Simulation summary

ZrSi2 (zirconium disilicide) in Cmcm, V_Si–Cl complex, lowest-energy Si site, Cl coordinated by 10 Si and 4 Zr by DFT-r2SCAN -> vibrational energy ħω of Cl in the fixed host (lowest of three modes) 17 meV, vibrational energy ħω of Cl in the fixed host (middle of three modes) 23 meV, vibrational energy ħω of Cl in the fixed host (highest of three modes) 24 meV